Calculated properties

At the PET-OMat-S (machine-learned potential) level, intermetallic TaTiRu$_{4}$Rh$_{2}$ (space group P4/mmm) shows an incompressibility of 246 GPa. According to DFT-PBEsol, In5AlN4As2 (space group P3m1) has an incompressibility of 96 GPa. According to DFT (LDA), PbHgBr2I2 (space group C2/m) has an incompressibility of 19 GPa. According to DFT-PBEsol, MgO$_{8}$Sb$_{4}$ (space group P$\bar{1}$) has an incompressibility of 78 GPa. According to PET-OMat-S (machine-learned potential), InGa2Al2Sb5 (space group R3m) has an incompressibility of 43 GPa. At the PET-OMat-S (machine-learned potential) level, hafnium cadmium carbide (Hf$_{2}$CdC) (space group R$\bar{3}$m) shows an incompressibility of 117 GPa. At the PET-MAD-S 1.6 (machine-learned potential) level, In2Al4AsP3Sb2 (space group C2) shows an incompressibility of 63 GPa. At the MACE-MPA-0 (machine-learned potential) level, intermetallic Co$_{9}$Cu$_{2}$Pd (space group Immm) shows an incompressibility of 180 GPa. According to DFT-PBEsol, zirconium niobium vanadium nitride (Zr$_{2}$NbVN$_{4}$) (space group P3m1) has an incompressibility of 291 GPa. At the PET-MAD-S 1.6 (machine-learned potential) level, InGa5ScN7 (space group R3m) shows an incompressibility of 169 GPa. At the HISS level, YSbO4 (space group I41/a) (remark: doubtful: the cell is unstable against strain in DFT) shows an incompressibility of 152 GPa. According to DFT-PBEsol, zirconium ruthenium nickel silicide (ZrRuNiSi$_{2}$) (space group I$\bar{4}$m2) has an incompressibility of 198 GPa. According to MACE-MPA-0 (machine-learned potential), BaSrAuP (space group F-43m) has an incompressibility of 34 GPa. According to DFT-PBEsol, As$_{3}$Cd$_{3}$S$_{2}$Sc$_{3}$Se (space group Cm) (remark: doubtful: it relaxed to a cell whose proportions differ from the given one's by over 8%) has an incompressibility of 56 GPa. At the DFT-HSE06 level, intermetallic Zr$_{4}$PtZn (space group Cmmm) shows an incompressibility of 127 GPa. At the MACE-MPA-0 (machine-learned potential) level, C$_{2}$GePb$_{3}$ (space group Imm2) shows an incompressibility of 60 GPa. According to DFT-HSE06, CaFe2Si2N (space group I4/mmm) has an incompressibility of 109 GPa. According to DFT-PBEsol, CN$_{3}$Ti$_{3}$W (space group P4/mmm) has an incompressibility of 323 GPa. According to PET-OMat-S (machine-learned potential), strontium iron copper oxide (Sr$_{3}$FeCu$_{2}$O$_{6}$) (space group C2/m) has an incompressibility of 101 GPa. According to MACE-MPA-0 (machine-learned potential), AgO$_{4}$PZn (space group I$\bar{4}$) has an incompressibility of 54 GPa. According to DFT-HSE06, intermetallic NbV$_{3}$W$_{2}$ (space group P3m1) has an incompressibility of 229 GPa. At the DFT-HSE06 level, intermetallic Li$_{5}$Ag (space group P$\bar{6}$2m) shows an incompressibility of 20 GPa. At the DFT-PBEsol level, lanthanum yttrium carbide (LaYC$_{4}$) (space group Cmmm) shows an incompressibility of 111 GPa. According to DFT-PBEsol, Ru3Si2 (space group P-3m1) has an incompressibility of 235 GPa. At the PET-MAD-S 1.6 (machine-learned potential) level, SnGeSe4 (space group P-42c) shows an incompressibility of 24 GPa. At the DFT-PBEsol level, intermetallic Sc$_{2}$CuAl$_{3}$ (space group Cm) shows an incompressibility of 90 GPa. According to PET-OMat-S (machine-learned potential), intermetallic SrScZn$_{4}$ (space group Pmmm) has an incompressibility of 48 GPa. At the SevenNet-l3i5+D3(BJ) (machine-learned potential) level, Mo2SSe2Te (space group Pm) shows an incompressibility of 54 GPa. At the HISS level, Ca4Ir2InGaN2 (space group I4/mmm) shows an incompressibility of 83 GPa. According to HISS, Al3Bi2SbO6 (space group C2/m) has an incompressibility of 167 GPa. According to PET-OMAD-S+D3(BJ) (machine-learned potential), yttrium silver zirconium sulfide (YAgZrS$_{4}$) (space group Imma) has an incompressibility of 77 GPa. According to rVV10, BrCl$_{2}$Tl (space group Cm) has an incompressibility of 14 GPa.